Simulation summary

Task: estimate the r2SCAN meta-GGA result for a neutral Sb vacancy in Sr4Bi2Sb [I-42d] (28-atom cell).
Answer: mean outward shift of the defect site's first shell of neighbours 0.249 Å and largest shift of a host atom 0.328 Å

Q: What does r2SCAN meta-GGA give for a neutral Te vacancy defect (Vac_Te) in AuAsTe [Pnma, orthorhombic] (24-site supercell)?
A: The mean outward shift of the defect site's first shell of neighbours is 0.351 Å and the largest shift of a host atom is 0.667 Å.

Task: estimate the r2SCAN meta-GGA result for a neutral Pd vacancy (site 3 of 4) in PtPd9Au2 [P4/mmm] (24-atom cell).
Answer: mean outward shift of the defect site's first shell of neighbours -0.023 Å and largest shift of a host atom 0.039 Å

Q: What does r2SCAN meta-GGA give for a neutral Cd vacancy defect (Vac_Cd) (site 1 of 4) in Cd4Zn3S6Se [R3m, rhombohedral] (42-site supercell)?
A: The mean outward shift of the defect site's first shell of neighbours is -0.185 Å and the largest shift of a host atom is 0.191 Å.

Task: estimate the r2SCAN meta-GGA result for a neutral C vacancy defect (Va_C) (site 3 of 6) in Ta4NbV3C8 [Pmm2, orthorhombic] (32-site supercell).
Answer: mean outward shift of the defect site's first shell of neighbours 0.090 Å and largest shift of a host atom 0.132 Å

Task: estimate the r2SCAN meta-GGA result for a neutral Au vacancy (6-fold site) in YAu5 [F-43m] (24-atom cell).
Answer: mean outward shift of the defect site's first shell of neighbours -0.227 Å and largest shift of a host atom 0.344 Å

Q: What does r2SCAN meta-GGA give for a neutral Mg vacancy defect (Vac_Mg) in SrCaMgPSb [Cmc21, orthorhombic] (30-site supercell)?
A: The mean outward shift of the defect site's first shell of neighbours is 0.122 Å and the largest shift of a host atom is 0.317 Å.

Q: What does HSE06 hybrid DFT give for a neutral C vacancy defect (Vac_C) (5-fold site) in RbC [Pnma, orthorhombic] (32-site supercell)?
A: The mean outward shift of the defect site's first shell of neighbours is -0.483 Å and the largest shift of a host atom is 0.485 Å.

Task: estimate the r2SCAN meta-GGA result for neutral antisite Br on the Pd sublattice (Br_Pd) in Tl2PdBr4 [P4/mmm, tetragonal] (28-site supercell).
Answer: mean outward shift of the defect site's first shell of neighbours 0.488 Å and largest shift of a host atom 0.889 Å

Task: estimate the r2SCAN meta-GGA result for a neutral Mg vacancy (site 2 of 3) in Mg9LaY2 [C2/m] (36-atom cell).
Answer: mean outward shift of the defect site's first shell of neighbours -0.078 Å and largest shift of a host atom 0.176 Å

Task: estimate the r2SCAN meta-GGA result for a neutral Co vacancy defect (Vac_Co) in RuRh2Co [P4/mmm, tetragonal] (32-site supercell).
Answer: mean outward shift of the defect site's first shell of neighbours -0.002 Å and largest shift of a host atom 0.039 Å

Q: What does r2SCAN meta-GGA give for neutral antisite Sn on the Ag sublattice (Sn_Ag) (next to 10 Ag and 2 Sn) in Ag7Sn [Fm-3m, cubic] (32-site supercell)?
A: The mean outward shift of the defect site's first shell of neighbours is 0.047 Å and the largest shift of a host atom is 0.140 Å.

Task: estimate the r2SCAN meta-GGA result for neutral antisite Ni on the Pd sublattice (Ni_Pd) in HfPdNiAl [P-6m2, hexagonal] (32-site supercell).
Answer: mean outward shift of the defect site's first shell of neighbours -0.051 Å and largest shift of a host atom 0.074 Å

Q: What does r2SCAN meta-GGA give for a neutral P vacancy defect (Vac_P) (site 3 of 3) in Ga7P3As3Sb [Cm, monoclinic] (42-site supercell)?
A: The mean outward shift of the defect site's first shell of neighbours is -0.142 Å and the largest shift of a host atom is 0.533 Å.

Task: estimate the r2SCAN meta-GGA result for a neutral Rh vacancy (14-fold site) in TaRh5Ga4 [P4/mmm] (40-atom cell).
Answer: mean outward shift of the defect site's first shell of neighbours -0.032 Å and largest shift of a host atom 0.075 Å

Task: estimate the HSE06 hybrid DFT result for a neutral vanadium vacancy defect (Va_V) in nickel metavanadate [C2/c, monoclinic] (36-site supercell).
Answer: mean outward shift of the defect site's first shell of neighbours 0.296 Å and largest shift of a host atom 0.393 Å